Simulation summary

With r2SCAN+U, we obtain for ZnCr2O2(PO4)2 (space group P2_1/c) a density of 3.99 g/cm^3 and an E_hull (compound itself excluded from the hull) of 44 meV atom⁻¹.
With DFT (r2SCAN), we obtain for K2NaNi3O6 (space group P-1) a density of 3.69 g/cm^3 and a crystal binding energy relative to isolated atoms of 4.14 eV atom⁻¹.
With DFT (r2SCAN), we obtain for K4CdP2 (space group R-3m) a density of 2.18 g/cm^3, an E_hull (compound itself excluded from the hull) of -69 meV atom⁻¹ and a crystal binding energy relative to isolated atoms of 2.09 eV atom⁻¹.
In experiments on La3Ni2B2N3 (I4/mmm), the density is 6.942 g/cm³ (tetragonal, calculated from X-ray cell). Calculations on La3Ni2B2N3 (space group I4/mmm) with DFT (r2SCAN) yield a density of 7.06 g/cm^3, an E_hull (compound itself excluded from the hull) of 14 meV atom⁻¹, a crystal binding energy relative to isolated atoms of 5.93 eV atom⁻¹ and a density of states at the Fermi energy of 0.35 per eV per atom.
With DFT (r2SCAN), we obtain for LiSrP (space group Pnma) a density of 3.20 g/cm^3, an E_hull (compound itself excluded from the hull) of 6 meV atom⁻¹ and a crystal binding energy relative to isolated atoms of 3.40 eV atom⁻¹.
With DFT (r2SCAN), we obtain for SrCoSb2S5 (space group P21/c) a density of 4.16 g/cm^3, an E_hull (compound itself excluded from the hull) of 61 meV atom⁻¹ and a crystal binding energy relative to isolated atoms of 3.73 eV atom⁻¹.
Calculations on NiAgZnBi2 (space group P1) with r2SCAN+rVV10 yield a density of 9.68 g/cm^3, an E_hull (compound itself excluded from the hull) of 80 meV atom⁻¹, a crystal binding energy relative to isolated atoms of 2.99 eV atom⁻¹ and a density of states at the Fermi energy of 0.32 per eV per atom.
Calculations on LaMgNiN3 (space group C2/m) with DFT (r2SCAN) yield a density of 4.49 g/cm^3, an E_hull (compound itself excluded from the hull) of 187 meV atom⁻¹, a crystal binding energy relative to isolated atoms of 4.70 eV atom⁻¹ and a density of states at the Fermi energy of 0.17 per eV per atom.
Calculations on CrFe3Al8 (space group P4_2/mnm) with DFT (r2SCAN) yield a density of 4.62 g/cm^3, an E_hull (compound itself excluded from the hull) of 47 meV atom⁻¹, a crystal binding energy relative to isolated atoms of 4.05 eV atom⁻¹ and a density of states at the Fermi energy of 0.06 per eV per atom.
With DFT (r2SCAN), we obtain for Fe2AlC (space group P63/mmc) a density of 5.95 g/cm^3, a crystal binding energy relative to isolated atoms of 5.09 eV atom⁻¹ and a density of states at the Fermi energy of 0.314 per eV per atom.
With r2SCAN+rVV10, we obtain for C8HS (space group P1) a density of 1.99 g/cm^3, an E_hull (compound itself excluded from the hull) of 32 meV atom⁻¹ and a crystal binding energy relative to isolated atoms of 6.71 eV atom⁻¹.
With r2SCAN+rVV10, we obtain for molybdenum trisulfide (space group Pc) a density of 4.01 g/cm^3, an E_hull (compound itself excluded from the hull) of 20 meV atom⁻¹ and a crystal binding energy relative to isolated atoms of 4.53 eV atom⁻¹.
With DFT (r2SCAN), we obtain for InTiN2 (space group P3) a density of 6.13 g/cm^3, an E_hull (compound itself excluded from the hull) of 125 meV atom⁻¹, a crystal binding energy relative to isolated atoms of 5.08 eV atom⁻¹ and a density of states at the Fermi energy of 0.19 per eV per atom.
Calculations on Nd2CoMnO6 (space group C2/c) with r2SCAN+U yield a density of 7.21 g/cm^3 and an E_hull (compound itself excluded from the hull) of 25 meV atom⁻¹.
With r2SCAN+rVV10, we obtain for Tl2Cd3Te4 (space group P-3m1) a density of 6.84 g/cm^3, an E_hull (compound itself excluded from the hull) of 45 meV atom⁻¹ and a crystal binding energy relative to isolated atoms of 2.49 eV atom⁻¹.
With DFT (r2SCAN), we obtain for ScZrMnB6 (space group Pbam) a density of 5.09 g/cm^3, an E_hull (compound itself excluded from the hull) of 26 meV atom⁻¹, a crystal binding energy relative to isolated atoms of 6.37 eV atom⁻¹ and a density of states at the Fermi energy of 0.14 per eV per atom.
Calculations on MoNi2Si2 (space group Cmc21) with DFT (r2SCAN) yield a density of 6.99 g/cm^3, an E_hull (compound itself excluded from the hull) of 174 meV atom⁻¹, a crystal binding energy relative to isolated atoms of 5.19 eV atom⁻¹ and a density of states at the Fermi energy of 0.29 per eV per atom.
Calculations on PoTeSe (space group P2_12_12_1) with rev-vdW-DF2 yield a density of 6.63 g/cm^3.
Calculations on SrMg3In (space group I4/mmm) with DFT (r2SCAN) yield a density of 3.31 g/cm^3, an E_hull (compound itself excluded from the hull) of -4 meV atom⁻¹, a crystal binding energy relative to isolated atoms of 2.13 eV atom⁻¹ and a density of states at the Fermi energy of 0.34 per eV per atom.
Calculations on CoGaAl2 (space group P-3m1) with DFT (r2SCAN) yield a density of 4.50 g/cm^3, an E_hull (compound itself excluded from the hull) of 153 meV atom⁻¹, a crystal binding energy relative to isolated atoms of 3.86 eV atom⁻¹ and a density of states at the Fermi energy of 0.37 per eV per atom.
Calculations on ScTiFe2 (space group Cmcm) with DFT-PBEsol yield a density of 6.36 g/cm^3, an E_hull (compound itself excluded from the hull) of 104 meV atom⁻¹ and a density of states at the Fermi energy of 0.86 per eV per atom.
In experiments on ZnGeAs2 (I-42d), the density is 5.32 g/cm³ (chalcopyrite). Calculations on chalcopyrite zinc germanium arsenide with r2SCAN+rVV10 yield a density of 5.37 g/cm^3, an E_hull (compound itself excluded from the hull) of -65 meV atom⁻¹ and a crystal binding energy relative to isolated atoms of 3.18 eV atom⁻¹.
Calculations on TiWSi (space group Fddd) with DFT (r2SCAN) yield a density of 9.75 g/cm^3, a crystal binding energy relative to isolated atoms of 6.28 eV atom⁻¹ and a density of states at the Fermi energy of 0.767 per eV per atom.
Calculations on Mo3As5 (space group Pm) with r2SCAN+rVV10 yield a density of 7.90 g/cm^3, an E_hull (compound itself excluded from the hull) of 58 meV atom⁻¹, a crystal binding energy relative to isolated atoms of 4.42 eV atom⁻¹ and a density of states at the Fermi energy of 0.37 per eV per atom.